Calculated properties

Formula, Symmetry, Functional, Remark, Directional harmonic mean hole mass ⟨1/m_h*⟩⁻¹ [m0]
Be2CdSe2Te, Cmc21, r²SCAN+D4, -, 0.343
FrPdH, Cmcm, r²SCAN+rVV10, doubtful, 1.428